Computed values

1. vacancy-compensated Y-doped Hf0.5Zr0.5O2 in the antipolar Pbca structure, 12.5% Y on cation sites, 3.12% V_O on O sites, film constrained in plane to the (111) net of the polar phase, biaxially strained by 0%, own lowest-energy orientation, alloy modeled by one Hf14Zr14Y4O62 SQS: r²SCAN+rVV10 effective coordination number of Y 6.7, average length of bonds to Y 2.281 Å, effective coordination number of Hf 6.6, average length of bonds to Hf 2.123 Å, effective coordination number of Zr 6.6, average length of bonds to Zr 2.141 Å
2. polar Pca2₁ HfO2 containing Y on 6.25% of cation sites together with compensating O-site vacancies on 1.56% of O sites, film constrained in plane to the (001) net of the polar phase, biaxially strained by -1%, own lowest-energy orientation, alloy modeled by one Hf30Y2O63 SQS: r²SCAN+rVV10 effective coordination number of Y 6.4, average length of bonds to Y 2.245 Å, effective coordination number of Hf 6.7, average length of bonds to Hf 2.122 Å, effective coordination number of O 3.4, average length of bonds to O 2.125 Å
3. orthorhombic Hf0.5Zr0.5O2 (Pbcn, nonpolar) doped with 3.12 cation% Y and 1.56 anion% F, fully relaxed Zr16Hf15YO63F supercell, one special quasi-random structure: r²SCAN+rVV10 effective coordination number of Y 5.9, average length of bonds to Y 2.222 Å, effective coordination number of Hf 5.8, average length of bonds to Hf 2.081 Å, effective coordination number of Zr 5.8, average length of bonds to Zr 2.095 Å
4. antipolar orthorhombic (Pbca) Hf0.5Zr0.5O2 with Y on 6.25% of the cation sites and Ta on 6.25% of the cation sites, clamped to the polar phase's (001) plane at +2% biaxial strain, in its own lowest orientation, one quasi-random Hf14Zr14Y2Ta2O64 cell: r²SCAN+rVV10 effective coordination number of Y 6.8, average length of bonds to Y 2.280 Å, effective coordination number of Hf 6.8, average length of bonds to Hf 2.149 Å, effective coordination number of Zr 6.8, average length of bonds to Zr 2.162 Å
5. Y,W co-doped antipolar orthorhombic Pbca HfO2 with 6.25% Y and 3.12% W on the cation sites, fully relaxed Hf29Y2WO64 supercell, one special quasi-random structure: r²SCAN+rVV10 effective coordination number of Y 6.9, average length of bonds to Y 2.262 Å, effective coordination number of Hf 6.8, average length of bonds to Hf 2.133 Å, effective coordination number of W 6.6, average length of bonds to W 1.982 Å
6. polar orthorhombic (Pca21) HfO2 with Y on 6.25% of the cation sites and Nb on 6.25% of the cation sites, clamped to the polar phase's (001) plane at +2% biaxial strain, in its own lowest orientation, one quasi-random Hf28Y2Nb2O64 cell: r²SCAN+rVV10 effective coordination number of Y 6.7, average length of bonds to Y 2.271 Å, effective coordination number of Hf 6.6, average length of bonds to Hf 2.138 Å, effective coordination number of Nb 6.2, average length of bonds to Nb 2.041 Å
7. Y/V co-substituted ZrO2 (monoclinic, P21/c) with cation fractions of 6.25% and 6.25%, respectively, fully relaxed Zr28Y2V2O64 supercell, one special quasi-random structure: r²SCAN+rVV10 effective coordination number of Y 6.6, average length of bonds to Y 2.254 Å, effective coordination number of Zr 6.5, average length of bonds to Zr 2.135 Å, effective coordination number of V 4.3, average length of bonds to V 1.817 Å